Simulation summary

| compound | symmetry | system | method | remark | result |
|---|---|---|---|---|---|
| amorphous fluorinated silicon oxide (SiOF) with 7 at.% fluorine (simulation cell Si$_{36}$F$_8$O$_{68}$) | - | one H2O molecule, at one cell's lowest site, centred 2.64 Å from the nearest atom of the undisturbed glass, closest contact H to O 1.91 Å | r2SCAN on r2SCAN+rVV10 geometries | not checked against measurements; the glass is a bond-switching model | solution energy (from the free gas, negative if bound) -0.35 eV |
| 4H-SiC | - | Si$_\text{C}$–O$_\text{i}$ complex, 4H polytype, charge +2, C1 symmetry, local vibrational mode: the 2nd highest of 5, mostly of atoms other than the defect's O and Si, in a phonon gap | r²SCAN | its lab check passed, but had no case like this | isotope shift of the harmonic wavenumber (¹⁸O in place of ¹⁶O at the defect's O) -1.8 cm-1; isotope shift of the harmonic wavenumber (³⁰Si in place of ²⁸Si at the defect's Si) -0.7 cm-1 |
| acid dissociation [Cu(H₂O)₆]²⁺ ⇌ [Cu(OH)(H₂O)₅]⁺ + H⁺ in water | - | - | PBE0-D3(BJ)/SMD//B3LYP-D4 with no outer waters and a literature proton hydration energy | the same calculation in ωB97M-V/SMD missed its lab check; the method's mean absolute error on like measurements is 4.1 log units | pKa at 25 °C 5.7 |
| gaseous Nb(NtBu)Br3 | - | name: tribromo(tert-butylimido)niobium | ωB97X-D3(BJ) | - | zero-point energy 3.549 eV |
| gas-phase reaction Sn(tBu)(NMe2)3 → Sn(tBu)(NMe2)2 + NMe2 | - | - | a collision-limit estimate on ωB97M-V//PBE0-D3(BJ) | not checked against measurements | log10 of an upper bound on the high-pressure rate constant in s⁻¹ (200 °C) -6.5; log10 of an upper bound on the high-pressure rate constant in s⁻¹ (300 °C) -1.8; log10 of an upper bound on the high-pressure rate constant in s⁻¹ (400 °C) 1.5 |
| beta-Si$_3$N$_4$ | #176 | P$_\text{N}$, on the N site with 3 Si neighbours at a mean 1.73 Å, net spin 1 μB at charge +1 and 0 μB at charge 0, in a metastable form at charge 0 | HISS | one charge is never the lowest (negative U) | mass-weighted displacement ΔQ between the charge states (+1/0) 1.04 amu^½ Å; largest displacement of an atom between the charge states (+1/0) 0.14 Å |
| amorphous-phase GeS$_2$ | - | reaction S-S + HF → S-F + H-S of one molecule with one S-S bond, mean over 3 typical bonds | r2SCAN on r2SCAN+rVV10 geometries | the same calculation in r2SCAN+rVV10 missed its lab check on reaction energies; a learned potential made the glass; many such bonds gave no path | reaction energy (from the free gas and the empty glass, negative if favourable) 1.27 eV |
| Cu | Fm-3m | Mg-H pair (Mg on Cu's site and interstitial H), 108-site supercell, 4.01 Å apart, sharing 1 host neighbour, H beside 6 Cu | PBEsol on rescaled r2SCAN geometries | not checked against measurements | binding energy (positive if they attract) 0.001 eV |
| a free-standing (111) film of 2 cation layers cut from monoclinic (P21/c) ZrO2 | - | with 4 × (O replaced by 2 F) on each face per 49 Å² cell | r2SCAN+rVV10 | not checked against measurements; the k-mesh can miss a band edge | ionisation energy (mean of both faces) 10.16 eV; electron affinity (mean of both faces) 5.27 eV; theoretical band gap (counting any surface states) 4.89 eV |
| amorphous mixed oxide of indium, gallium and zinc in the atomic proportions 3:1:2 | - | Zn atom (bonded to 5 O; 3.48 Å from the defect) at an O vacancy (charge 0; the missing O was bonded to 2 In and 1 Ga; nearest metals In at 1.7 Å, In at 2.3 Å, Ga at 2.4 Å, Ga at 3.1 Å and Zn at 3.5 Å) | LAK on r2SCAN geometries | such values missed their lab check; a learned potential made the glass; it may ionize in a larger cell | quadrupole coupling C_Q of ⁶⁷Zn 23.2 MHz |
| amorphous indium zinc oxide (1:3 In:Zn) with one O replaced by N | - | at an O site originally bonded to Zn at 1.92 Å, Zn at 2.15 Å, In at 2.17 Å, In at 2.43 Å, Fermi level at the conduction band minimum, against ½N2 and ½O2 | r²SCAN | a learned potential made the glass; not checked against measurements, and a related check on crystals missed; a single hole may be bound too weakly; one site in one model; includes a lasting rearrangement of the glass | formation energy (charge 0) 4.61 eV |
| antimony atom replacing selenium in a free-standing InSe monolayer | - | - | HSE06 | a charge is only barely stable | highest stable charge 1 e; lowest stable charge -1 e |
| vacancy-compensated N-doped tetragonal ZrO$_2$ (P42/nmc), with N on 6.25% of anion sites and vacancies on 3.12% of O sites | - | stress-free, Zr32O58N4 cell | r2SCAN+rVV10 | not checked against measurements | Hill bulk modulus 197 GPa; Hill shear modulus 73 GPa |
| anatase TiO$_2$ | #141 | Mn$_\text{Ti}$ | r²SCAN | - | Bader charge of the Mn atom (defect charge +3) 2.13 e; Bader charge of the Mn atom (defect charge 0) 2.05 e; Bader charge of the Mn atom (defect charge -1) 1.90 e |
| α-Al$_2$O$_3$ | - | Ge$_\text{Al}$, charge 0, spin 1/2, about C3 symmetry, nucleus: Al with 6 O at 1.84 to 1.99 Å, 3.46 Å from the atom with the most spin, mean of 3 alike | PBEsol on HSE06 geometries | this charge is never the stable one; the isotropic part lacks core polarization | isotropic ²⁷Al hyperfine coupling a 5.06 MHz; axial ²⁷Al hyperfine coupling b (A∥ = a + 2b) 0.73 MHz |
| Ta | Im-3m | in compression along [100], other stresses relaxed | PBEsol | - | true compressive stress (at 18.5% compressive strain) 29.8 GPa; true compressive stress (at 19% compressive strain) 27.8 GPa; true compressive stress (at 20% compressive strain) 24.6 GPa |
| gaseous AlCl3 in the saturated vapor over solid AlCl3 | - | layered structure, space group C2/m, 2 formula units per primitive cell | PBE0-D4//rev-vdW-DF2 | the same calculation in rev-vdW-DF2 missed its lab check on differences between like compounds; melting and decomposition are ignored | mole fraction (at the temperature where the vapor pressure is 1 Torr) 0.0024 |
| surface reaction AlBr* + H* = Al* + HBr* on the Al/Sc-terminated (111) facet of Al$_3$Sc | - | - | harmonic transition-state theory on rev-vdW-DF2 | this method missed its lab check on barriers; only an estimate, as no saddle converged | log10 of the forward rate constant in s⁻¹ (200 °C, per site at unit coverages) -4.5; log10 of the forward rate constant in s⁻¹ (300 °C, per site at unit coverages) -1.2; log10 of the forward rate constant in s⁻¹ (400 °C, per site at unit coverages) 1.2 |
| amorphous mixed oxide of indium, gallium and zinc in the atomic proportions 1:3:2 | - | Ga atom (bonded to 5 O at 1.89 to 2.06 Å), defect-free, quenched sample 1 | r²SCAN | such values missed their lab check; a learned potential made the glass | quadrupole coupling C_Q of ⁷¹Ga 15.2 MHz; field-gradient asymmetry η 0.24 |
| ZnTe | #216 | glide on (111) with slip vector 1/6[11$\bar{2}$], in the glide set, with 10×10²⁰ free holes per cm³ | LDA on r2SCAN geometries | not checked against measurements | unstable stacking fault energy (relaxed only along the normal) 615 mJ/m²; fault energy after the whole slip (relaxed only along the normal) 23.4 mJ/m² |
| diamond cubic Si | Fd-3m | Nb on Si's site, charge -1, spin 1, about Td symmetry, nucleus: Si with 4 Si at 2.34 to 2.36 Å, 3.89 Å from the atom with the most spin, mean of 12 alike | HSE06 | - | net spin on the atom (in its Voronoi cell) 0.015 electrons; net s spin on the atom (in its PAW sphere) 0.005 electrons; net p spin on the atom (in its PAW sphere) 0.004 electrons |
| the reaction SiIN(C(CH3)(NCH3))(CH3)* → SiN(C(CH3)(NCH3))(CH3)* + I* on Ni/Si-terminated NiSi(111) | - | - | r2SCAN+rVV10//rev-vdW-DF2 | not checked against measurements | reaction energy (each species adsorbed separately) -1.11 eV |
| bare rhenium (0001) facet | - | etch step CCl4(g) → CCl3 (on 2 Re) + Cl (on 3 Re), where the CCl3 is held only through its Cl, with no bond from its C to the surface (CCl4 breaking its C-Cl bond), 1.05 nm² cell | r2SCAN+rVV10 | - | Bader charge of the reacting Re atom at the transition state 0.13 e; Bader charge of the reacting C atom at the transition state 0.35 e; Bader charge of the reacting Cl atom at the transition state -0.36 e |
| (OH + H)/Ge(100)-(2×1) with one pair on every dimer and all pairs oriented alike along the row | - | band of the bend of OH bonded to Ge (the lower in wavenumber of 2 such; one mode per cell) at the reacting site after the step O-H* + Hf(NEtMe)4 → O-Hf(NEtMe)3* + HNEtMe, 1.3 nm² cell | PBEsol | the product may have lower forms | harmonic wavenumber 951 cm-1 |